DFT results

When Hf2Ge [I4/mcm, no. 140] is calculated with rev-vdW-DF2, the lowest optical phonon at the zone centre (negative if imaginary) is 82.53 cm⁻¹.
When LuTaO4 [Cmc2_1, no. 36] is calculated with HSEsol, the electron effective mass is 1.54 electron masses.
When HfScAu8Zn2 [P-1, no. 2] (under 3 GPa) is calculated with PBEsol, the density of states within about 0.4 eV of the Fermi level is 0.331 states/eV per atom.
When Mg3HfTi2Zr3Pd3 [Cmm2, no. 35] is calculated with HSE06, the volume is 19.0 Å³ per atom.
We ran LAK on Ta2NbAsP2 [Amm2, no. 38] (-2% [001] uniaxial strain) and found that its density of states within about 0.2 eV of the Fermi level is 0.144 states/eV per atom.
We ran optPBE-vdW on Sn4TeSeS6 [R3m] and found that its transverse speed of sound in a polycrystal is 2.170 km/s and its elastic Debye temperature is 241.5 K.
We ran r2SCAN+D3(BJ)-ATM on Al5As2P3 [R3m, no. 160] (remark: doubtful: it includes the strain energy of another functional's geometry) and found that its formation energy is -0.67 eV per atom.
We ran PBEsol on Ta3Nb4 [I4/mmm, no. 139] (ε_biax = +1.5% in the (110) plane) and found that its calculated band gap is 0.00 eV.